## AlN(0001), with three F for every four top Al atoms, surface Al atom (bonded to 3 N, and to P of the adsorbate; 1.7 Å below the adsorbate-free surface's top heavy atom) beside intact adsorbed PH3, coverage 1.00 per nm²
r2SCAN ΔSCF on r2SCAN+rVV10 geometries results
remark: its lab check passed, but had no case like this; the slab has an unscreened polarization field; the slab's own field lowers the top's lines by roughly 0.55 eV against the substrate's; a bond of the surface opens
core-level Al 2p3/2 binding-energy shift (relative to the substrate's own line): 0.01 eV
initial-state part of the Al 2p3/2 shift (relative to the substrate's own line): -0.02 eV

## bare a-Al$_2$O$_3$, surface Al atom (bonded to 3 O, and to O of the adsorbate; 0.6 Å below the adsorbate-free surface's top heavy atom) beside reacted MeOH (split into CH3O (on Al) and H (on O)), coverage 0.90 per nm²
PBEsol ΔSCF on r2SCAN+rVV10 geometries results
remark: one small patch, and a learned potential made the glass; other products may be lower
core-level Al 2p3/2 binding-energy shift (relative to the substrate's own line): 0.06 eV